First-principles data

When Mn on Mg's site in MgO in Fm-3m (charge +2, spin 3/2, about Oh symmetry) is calculated with HSE06, the spin population summed over all Mg atoms is 0.02 electrons, the spin population summed over all Mn atoms is 3.00 electrons and the spin population summed over all O atoms is -0.02 electrons.